Calculated properties

crystal	space group	system	functional	remark	Eem^vert (e⁻ capture, initial q = 0) [eV]	vertical optical transition energy for electron ionization at q = -1 [eV]
monoclinic HfO2	P21/c	point defect Nb_Hf, N↑ − N↓ equivalent to 1 μB at q = 0 and 2 μB at q = -1	HISS	such values missed their lab check	0.53	2.55